{"compound": "AgCuCdSnSe₂S₂", "space_group": "P1", "method": "rev-vdW-DF2", "remark": "doubtful: it includes the strain energy of another functional's geometry", "alloy formation enthalpy from the I4̄ parent compounds AgCuCdSnSe₄ and AgCuCdSnS₄ [meV atom⁻¹]": 1.233}